Computed values

Within MS1, RbTl2ClBr2 [No. 8] (remark: doubtful: it includes the strain energy of another functional's geometry) is found to have an E_mix (ref. Tl3ClBr2 and Rb3ClBr2, both P-3m1) of 0.585 meV atom⁻¹.